PBEsol ΔSCF on r²SCAN+rVV10 geometries run on OH-terminated amorphous HfO₂ (6.7 OH nm⁻²), surface O atom (bonded to H and Hf, and to Ta of the adsorbate; donating an H bond to O; 0.1 Å below the adsorbate-free surface's top heavy atom) beside intact adsorbed Ta(NMe2)5, at a coverage of 0.84/nm² (remark: its lab check passed, but had no case like this; one small patch, and a learned potential made the glass; a bond of the surface opens) finished: core-level O 1s binding energy (from the vacuum level of the adsorbate-free surface, calibrated to one measured line) = 535.49 eV, core-level O 1s binding-energy shift (relative to the substrate's own line) = 0.97 eV
HSE06 ΔSCF on r²SCAN+rVV10 geometries run on α-cristobalite SiO₂ (101) with a trimethylsiloxy grafting density of 2.4 nm⁻² and a surface OH density of 2.4 nm⁻², surface O atom (bonded to H and Si, and to Al of the adsorbate; 3.4 Å below the adsorbate-free surface's top heavy atom) beside intact adsorbed AlHMe2, at a coverage of 0.61/nm² (remark: its lab check passed, but had no case like this; one of several forms of this termination) finished: core-level O 1s binding energy (from the vacuum level of the adsorbate-free surface, calibrated to one measured line) = 538.96 eV, core-level O 1s binding-energy shift (relative to the substrate's own line) = 1.73 eV
HSE06 ΔSCF on r²SCAN+rVV10 geometries run on hydroxylated wurtzite ZnO(0001), with 5.6 bridging OH per nm², surface O atom (bonded to H and Zn, and to Ga of the adsorbate; 0.6 Å above the adsorbate-free surface's top heavy atom) beside the adsorbed product of the step O-H* + GaCl3 → O-GaCl2* + HCl, coverage 0.92 per nm² (remark: its lab check passed, but had no case like this; the slab has an unscreened polarization field; the slab's own field lowers the top's lines by roughly 0.2 eV against the substrate's; the product may have lower forms) finished: core-level O 1s binding energy (from the vacuum level of the adsorbate-free surface, calibrated to one measured line) = 535.51 eV, core-level O 1s binding-energy shift (relative to the substrate's own line) = 2.40 eV